When a surface Ta atom (bonded to 5 N and H, and to C of the adsorbate; 0.7 Å below the adsorbate-free surface's top heavy atom; one of 2 alike) beside intact adsorbed InMe3 on bare cubic TaN(100), distorted (coverage 0.65 per nm²) is calculated with RPBE ΔSCF on r2SCAN+rVV10 geometries (remark: its lab check passed, but had no case like this; the thin slab distorts; the surface is metastable, as it has a lower form; the slab is probably too thin, so it may be 0.4 eV off; at best metastable, as a reacted form is lower), the Ta 4f7/2 relative binding energy (substrate line set to zero) is -0.08 eV.